Relaxed structures from a DFT study of Sn(NMe2)4 adsorbed on a free monolayer of h-BN

They can include metastable forms and reference structures, such as a clean host or a free molecule. Learned potentials proposed many of the starting structures, and made any amorphous part.

A slab (B25C8H24N29Sn), relaxed in r2SCAN+rVV10 with the first atom held:
87
Lattice="12.5026 0 0 -6.2513 10.8276 0 0 0 24" pbc="T T F"
B 0 1.444 5.028
N 1.251 0.72 5.037
N 3.751 0.72 5.047
N 6.252 0.72 5.048
N 11.253 0.72 5.032
B 2.501 1.442 5.039
B 5.001 1.442 5.046
B 7.502 1.443 5.037
B 10.003 1.444 5.045
N 0.001 2.885 5.031
N 2.501 2.886 5.039
N 5.002 2.885 5.048
N 7.502 2.885 5.02
B 1.249 3.607 5.039
B 3.751 3.607 5.05
B 6.252 3.607 5.043
B 8.753 3.608 5.05
B -5.001 10.104 5.046
B -2.5 10.104 5.049
B 5.001 10.105 5.05
N 8.752 0.72 5.052
N 10.001 2.885 5.056
B -1.249 3.608 5.074
N -1.249 5.051 5.079
N 1.251 5.051 5.054
N 3.751 5.051 5.062
N 6.252 5.051 5.063
N 8.752 5.051 5.08
B -2.498 5.772 5.096
B -0.002 5.771 5.067
B 2.5 5.772 5.063
B 5.002 5.773 5.066
B 7.504 5.772 5.067
N -2.5 7.217 5.06
N 0 7.216 5.064
N 2.501 7.217 5.074
N 5.002 7.217 5.071
N 7.502 7.216 5.054
B -3.749 7.937 5.052
B -1.251 7.937 5.058
B 1.25 7.938 5.067
B 3.751 7.939 5.072
B 6.252 7.938 5.06
N -3.75 9.382 5.05
N -1.25 9.382 5.055
N 1.251 9.382 5.066
N 3.751 9.382 5.065
N 6.252 9.382 5.055
B 0 10.104 5.056
B 2.501 10.104 5.061
H 8.697 2.717 7.553
H 1.112 3.068 7.631
H -3.83 7.602 7.674
H -1.468 8.026 7.695
H -0.509 1.278 7.768
H 7.315 3.79 7.852
H 0.652 4.714 8.069
C 7.964 3.019 8.304
H 8.029 6.094 8.333
N -2.376 6.255 8.349
H -0.345 6.81 8.309
N -0.841 3.258 8.363
C 0.554 3.666 8.362
H 7.329 2.147 8.516
C -3.696 6.851 8.463
C -1.329 7.256 8.466
H 10.479 1.539 8.65
C -0.973 1.829 8.597
H 1.054 3.534 9.336
Sn -2.125 4.489 9.346
H -3.874 7.364 9.424
H -1.315 7.774 9.439
H -0.482 1.489 9.524
N 8.634 3.46 9.509
H 7.032 4.675 10.248
C 7.71 3.859 10.551
H 7.08 3.008 10.842
N -1.344 4.935 11.168
H -2.324 6.785 11.295
H -0.398 3.074 11.36
H 8.255 4.185 11.44
C -1.88 6.029 11.947
C -0.798 3.874 11.986
H -1.084 6.518 12.526
H 0.026 4.252 12.606
H -1.54 3.426 12.668
H -2.653 5.711 12.666

A slab (B25C8H24N29Sn), relaxed in r2SCAN+rVV10 with the first atom held:
87
Lattice="12.5026 0 0 -6.2513 10.8276 0 0 0 24" pbc="T T F"
B 0 1.444 5.028
N 1.249 0.722 5.006
N 3.75 0.722 5.024
N 8.751 0.722 5.035
N 11.252 0.722 5.036
B 2.501 1.445 5.016
B 4.999 1.446 5.038
B 7.5 1.445 5.025
B 10.001 1.444 5.033
N 0 2.887 5.044
N 2.5 2.887 5.022
N 5.001 2.888 5.015
N 7.501 2.887 4.994
N 10.002 2.887 5.032
B -1.25 3.609 5.042
B 1.252 3.61 5.035
B 3.751 3.609 5.027
B 6.249 3.61 5.004
B 8.751 3.608 5.014
N -1.251 5.053 5.048
N 1.249 5.053 5.02
N 3.749 5.053 5.018
N 6.251 5.053 5.006
N 8.751 5.053 5.029
B -2.501 5.775 5.046
B 0 5.774 5.037
B 2.5 5.773 5.014
B 5 5.772 5.032
B 7.499 5.774 5.025
N -0.001 7.219 5.046
N 2.5 7.219 5.013
N 5 7.218 5.049
N 7.501 7.219 5.046
B -3.752 7.941 5.05
B 1.25 7.94 5.033
B 3.75 7.94 5.033
B 6.25 7.94 5.046
N -3.752 9.385 5.044
N 1.249 9.384 5.046
N 3.75 9.384 5.041
N 6.25 9.384 5.04
B -5.002 10.107 5.027
B -2.501 10.108 5.041
B 2.5 10.106 5.041
B 5 10.106 5.038
N 6.25 0.723 5.05
N -2.501 7.219 5.055
B -1.251 7.941 5.055
N -1.251 9.384 5.057
B -0.001 10.107 5.053
H 2.46 0.363 7.539
H 7.381 4.183 7.535
H 3.115 6.16 7.625
H 1.355 6.274 7.71
H 1.759 1.967 7.807
H 6.408 2.734 7.797
H 6.417 6.365 7.906
C 2.404 1.202 8.245
C 6.666 3.709 8.218
H -1.462 10.771 8.202
N 5.481 4.543 8.334
C 2.254 5.985 8.271
N 3.733 1.731 8.483
N 2.171 4.584 8.638
C 5.84 5.897 8.717
H 0.098 4.579 8.947
H 4.955 6.511 8.888
C 4.633 0.706 8.979
H 2.323 6.665 9.139
H 1.919 0.814 9.158
H 5.606 1.125 9.238
Sn 3.885 3.622 9.194
H 7.188 3.552 9.177
C 1.021 4.329 9.489
H 6.467 5.943 9.622
H 0.965 3.273 9.763
H 4.248 0.187 9.872
H 1.023 4.922 10.419
N 4.191 3.42 11.214
H 3.06 1.653 11.296
H 5.165 5.264 11.441
C 3.327 2.503 11.929
C 4.518 4.589 12.003
H 2.392 2.969 12.283
H 3.631 5.159 12.33
H 3.844 2.105 12.814
H 5.061 4.294 12.912

A slab (B25C8H24N29Sn), relaxed in r2SCAN+rVV10 with the first atom held:
87
Lattice="12.5026 0 0 -6.2513 10.8276 0 0 0 24" pbc="T T F"
B 0 1.444 5.028
N 1.251 0.724 5.022
N 3.751 0.723 5.043
N 6.252 0.724 5.041
N 8.753 0.724 5.005
N 11.253 0.724 5.006
B 2.5 1.445 5.038
B 5.002 1.445 5.046
B 7.503 1.445 5.028
B 10.003 1.446 5.009
N 0.001 2.889 5.038
N 2.501 2.889 5.049
N 5.002 2.889 5.048
N 7.502 2.889 5.036
N 10.003 2.889 5.027
B -1.249 3.611 5.039
B 1.25 3.611 5.047
B 3.752 3.611 5.049
B 6.252 3.611 5.041
B 8.753 3.611 5.034
N -1.249 5.055 5.048
N 3.752 5.055 5.043
N 6.252 5.055 5.033
N 8.753 5.055 5.038
B -2.499 5.776 5.043
B 2.502 5.776 5.045
B 5.002 5.777 5.025
B 7.503 5.777 5.028
N -2.5 7.22 5.041
N 2.502 7.22 5.038
N 5.002 7.22 4.997
N 7.503 7.22 5.014
B -3.75 7.942 5.025
B -1.249 7.942 5.046
B 1.252 7.942 5.044
B 3.753 7.942 5.017
B 6.253 7.942 4.997
N -3.75 9.386 5.02
N -1.249 9.386 5.044
N 1.252 9.386 5.038
N 3.752 9.386 5.015
N 6.252 9.385 4.994
B -5.001 10.108 5.014
B -2.5 10.107 5.035
B 0.001 10.107 5.042
B 2.502 10.108 5.02
B 5.003 10.108 5.006
N 1.251 5.055 5.052
B 0.001 5.776 5.051
N 0.001 7.22 5.051
H 10.292 0.764 7.597
H 1.033 1.994 7.627
H 5.803 8.522 7.574
H -3.997 10.709 7.615
H 4.259 7.712 7.899
H 2.581 10.632 7.906
H 5.784 6.838 8.12
H 8.812 1.557 8.164
C 5.303 7.819 8.243
C 9.435 0.656 8.266
N 0.404 0.216 8.543
C 0.517 1.668 8.539
H -4.624 9.33 8.533
C -4.533 10.419 8.528
H -0.472 2.132 8.55
H 1.091 2.065 9.393
H -3.898 10.713 9.381
N 9.882 0.499 9.636
N 5.406 8.269 9.617
Sn 5.351 10.279 9.924
H 3.613 7.297 10.254
H 1.908 10.22 10.252
C 8.777 0.258 10.546
H 5.117 6.408 10.543
C 4.674 7.413 10.531
H 8.115 1.133 10.575
H 4.715 7.81 11.547
H 9.144 0.082 11.559
N 5.724 10.486 11.907
H 11.054 1.543 12.007
H 6.927 8.766 11.981
C 11.828 0.966 12.516
H 0.257 1.555 12.493
C 6.801 9.717 12.5
H -4.736 10.247 12.477
H 11.536 0.864 13.57
H 6.576 9.499 13.554

A slab (B25C8H24N29Sn), relaxed in r2SCAN+rVV10 with the first atom held:
87
Lattice="12.5026 0 0 -6.2513 10.8276 0 0 0 24" pbc="T T F"
B 0 1.444 5.028
N 1.251 0.722 5.021
N 8.752 0.722 5.037
N 11.252 0.722 5.036
B 10.002 1.444 5.037
N 0.001 2.887 5.038
N 10.002 2.887 5.047
B -5.001 10.106 5.049
N 3.751 0.722 5.072
N 6.251 0.722 5.078
B 2.5 1.443 5.052
B 5.001 1.444 5.08
B 7.502 1.444 5.062
N 2.5 2.887 5.063
N 5.001 2.887 5.085
N 7.502 2.887 5.071
B -1.25 3.608 5.06
B 1.25 3.609 5.051
B 3.751 3.609 5.079
B 6.252 3.609 5.083
B 8.753 3.609 5.061
N -1.25 5.053 5.058
N 1.251 5.053 5.055
N 3.751 5.053 5.084
N 6.251 5.053 5.088
N 8.752 5.053 5.065
B -2.5 5.774 5.065
B 0 5.774 5.06
B 2.5 5.774 5.074
B 5.001 5.775 5.088
B 7.502 5.774 5.079
N -2.5 7.218 5.077
N 0 7.218 5.076
N 2.501 7.218 5.081
N 5.001 7.219 5.086
N 7.502 7.218 5.081
B -3.751 7.94 5.077
B -1.25 7.94 5.079
B 1.25 7.94 5.079
B 3.751 7.94 5.08
B 6.251 7.94 5.078
N -3.751 9.384 5.07
N -1.25 9.384 5.083
N 1.25 9.384 5.077
N 3.751 9.384 5.068
N 6.251 9.384 5.061
B -2.501 10.106 5.075
B 0 10.106 5.079
B 2.5 10.107 5.06
B 5.001 10.106 5.054
H 0.605 1.847 7.611
H 9.373 1.973 7.626
H 0.11 5.255 7.71
H -2.333 5.366 7.708
H 0.332 0.105 7.807
H 9.43 0.222 7.909
H 1.92 0.801 8.168
C 0.838 0.985 8.241
H 7.935 1.123 8.212
C 9.03 1.177 8.292
N -1.179 3.844 8.575
H 0.926 3.955 8.59
H 9.237 4.144 8.588
C 0.055 4.616 8.6
C -2.34 4.724 8.598
H 0.141 5.278 9.478
H -2.365 5.393 9.476
N 0.46 1.244 9.615
N 9.425 1.457 9.659
Sn -1.248 2.306 9.928
H 6.444 10.009 10.119
H 3.162 10.233 10.266
C 0.698 0.096 10.472
H -4.478 10.703 10.513
H 7.938 0.323 10.61
C 9.033 0.396 10.568
H 0.359 0.298 11.49
H 9.394 0.602 11.578
N -1.197 2.71 11.916
H 0.901 2.68 11.991
H 9.236 3.05 12.021
C 0.055 3.124 12.519
C 10.156 3.34 12.533
H 0.19 4.218 12.516
H -2.288 4.441 12.527
H 0.099 2.795 13.566
H 10.068 3.028 13.583
